Computed values

We ran GLLB-SC on orthorhombic ordered Mg0.25Cd0.75Se0.5S0.5 in Cmm2 (1:1 superlattice) and found that its conduction-band effective mass is 0.18 m₀.

We ran PBEsol on BNbO4 in I41/amd (remark: doubtful) and found that its conduction-band effective mass is 3.58 m₀.